Computed values

Task: estimate the LDA result for Sc2FeSiGe (space group C2/m) (remark: doubtful: it includes the strain energy of another functional's geometry).
Answer: energy of formation -0.9 eV/atom

Q: What does HSE give for Ba3Sc4O9 (space group R-3m)?
A: The energy of formation is -3.4 eV/atom.

Task: estimate the SOGGA result for AlInGa6As2Sb6 (space group Cm) (remark: doubtful: it includes the strain energy of another functional's geometry).
Answer: energy of formation -0.1 eV/atom

Q: What does GGA-PBEsol give for AuAsO4 (space group I-4)?
A: The energy of formation is -0.7 eV/atom.

Task: estimate the LDA result for Pd3PtZnCd (space group I4/mmm) (remark: doubtful: it includes the strain energy of another functional's geometry).
Answer: energy of formation -0.3 eV/atom

Q: What does HSE give for a 2D slab of ScGeBiTe4 (space group R3m) (number of layers: 1) (remark: doubtful: it includes the strain energy of another functional's geometry)?
A: The energy of formation is -0.6 eV/atom.

Task: estimate the WC result for ScAu5 (space group P-62m) (remark: doubtful: it includes the strain energy of another functional's geometry).
Answer: energy of formation -0.4 eV/atom

Q: What does r²SCAN give for MgBeCdSe3 (space group Cc)?
A: The energy of formation is -1.0 eV/atom.